DFT results

1. a free-standing (111) film of 5 cation layers cut from non-polar orthorhombic (Pbcn) HfO2, indexed on a 4.9 × 5.7 × 5.2 Å cell, at -1.5% biaxial strain, bare: r2SCAN+rVV10 (remark: not checked against measurements; it may have no barrier to the lower form; only metastable) mean bond length of oxygen with 2 cation neighbours on the face of higher vacuum level E$_{vac}$ 2.00 Å, Bader charge averaged over O atoms bound to 2 cations on the face of higher vacuum level -1.27 e, mean bond length of oxygen with 3 cation neighbours on the face of higher vacuum level E$_{vac}$ 2.12 Å, Bader charge averaged over O atoms bound to 3 cations on the face of higher vacuum level -1.32 e, mean bond length of oxygen with 4 cation neighbours on the face of higher vacuum level E$_{vac}$ 2.26 Å, Bader charge averaged over O atoms bound to 4 cations on the face of higher vacuum level -1.40 e
2. a free-standing (010) film of 6 cation layers cut from non-polar orthorhombic (Pbcn) ZrO2, indexed on a 5.0 × 5.6 × 5.2 Å cell, with 1 H2O taken up on each face per 26 Å² cell: r2SCAN+rVV10 (remark: not checked against measurements; the Pbcn crystal isn't quite a minimum; it may have no barrier to the lower form; only metastable) mean surface M–(μ_2-O) bond distance 1.96 Å, mean net Bader charge of surface O coordinated to 2 metal atoms -1.25 e, mean surface M–(μ_3-O) bond distance 2.11 Å, mean net Bader charge of surface O coordinated to 3 metal atoms -1.35 e, mean OH–cation bond distance for surface OH with 1 cation neighbour 2.02 Å, average Bader charge per surface OH with 1 cation neighbor -0.66 e